Computed values

yttrium vanadium oxide YVO₃ (Pm-3m) by PBEsol => electronic DOS in a window of about ±0.2 eV centered on the Fermi energy 0.528 states/eV per atom, spin polarization ratio near the Fermi energy 16.70 %
Ti-Au compound Ti₅Au (C2/m) by r²SCAN => electronic DOS in a window of about ±0.2 eV centered on the Fermi energy 1.548 states/eV per atom
Ti2W3 (R-3m) by HSE06 => electronic DOS in a window of about ±0.2 eV centered on the Fermi energy 0.806 states/eV per atom
tantalum carbide Ta₃C (Cmcm) by r²SCAN => electronic DOS in a window of about ±0.2 eV centered on the Fermi energy 0.425 states/eV per atom
tetragonal TiIr, under uniaxial strain of -0.8% in the [001] direction by WC => electronic DOS in a window of about ±0.2 eV centered on the Fermi energy 0.990 states/eV per atom, mean magnitude of the group velocity on the Fermi surface 4.252 10⁵ m/s, axial stress under uniaxial loading (tensile positive) -1.916 GPa
calcium cobalt carbide CaCoC (P4/nmm) by r²SCAN => electronic DOS in a window of about ±0.2 eV centered on the Fermi energy 0.390 states/eV per atom
barium gadolinium selenide BaGd₂Se₃ (P-3m1) by LDA (remark: not the ground state) => electronic DOS in a window of about ±0.2 eV centered on the Fermi energy 1.353 states/eV per atom, spin polarization ratio near the Fermi energy -73.88 %, maximum site-projected spin moment 6.767 μB
Nb4Mo3Ni2 (P-3m1), -1.5% uniaxial strain along [1-100] by r²SCAN => electronic DOS in a window of about ±0.2 eV centered on the Fermi energy 1.023 states/eV per atom, total energy per atom referenced to zero strain 1.824 meV atom⁻¹, axial stress under uniaxial loading (tensile positive) -2.622 GPa